DFT results

When a neutral Ga vacancy in BaPd3Ga2 (space group P6/mmm) (36-atom cell) is calculated with r2SCAN meta-GGA, the electronic DOS in a window of about ±0.4 eV centered on the Fermi energy is 0.308 states/eV per atom.